First-principles data

We ran DFT-PBEsol on Nb3MnZn2C (Fd-3m) and found that its D_calc is 8.22 g/cm3, its E_compound − E_competing phases is 67 meV/atom and its N(EF) is 0.50 per eV per atom.

When epsilon-Fe3Ge is calculated with r2SCAN+DMFT at 600 K with a fixed double counting, the magnetic-ion contribution to the states at the poorer edge of the DMFT gap (0 if there is no gap or a wide band sets it) is 0.00 % and the DMFT average long-lived local moment per Fe atom is 1.49 μB.